DFT results

compound; case; functional; remark; result
2H-WS2 (space group P63/mmc) with Ru replacing 4.17% of the W atoms (7.7×10²⁰ cm⁻³); bulk layered crystal, periodic array of neutral dopants, at the undoped r2SCAN+rVV10 lattice, lowest competing form, site symmetry -6m2; r2SCAN+rVV10; not checked against measurements; "energy relative to the preferred form with site symmetry mm2 0.28 eV; mean nearest-neighbor distance of Ru 2.383 Å; displacement of Ru from the lattice site 0.00 Å; magnetic moment per dopant 1.99 μB"
Ge (Fd-3m) with O on 0.781% of the Ge sites (3.4×10²⁰ cm⁻³); periodic array of neutral dopants, at the undoped r2SCAN lattice, lowest competing form, site symmetry 3m; r2SCAN; not checked against measurements; "energy relative to the preferred form with site symmetry mm2 0.08 eV; mean nearest-neighbor distance of O 2.302 Å; shortest nearest-neighbor distance of O 2.042 Å; longest nearest-neighbor distance of O 3.084 Å; displacement of O from the lattice site 0.82 Å"
Si3Ge (space group P-4m2) in which Mg replaces 2.08% of the Si atoms (7.5×10²⁰ cm⁻³); ordered alloy, periodic array of neutral dopants, site beside 2 Si and 2 Ge, at the undoped r2SCAN lattice, a competing form, moved to the site beside 4 Si, site symmetry -42m; r2SCAN; not checked against measurements; "energy relative to the preferred form with site symmetry mm2 0.39 eV; mean nearest-neighbor distance of Mg 2.546 Å; displacement of Mg from the lattice site 0.00 Å; magnetic moment per dopant 1.26 μB"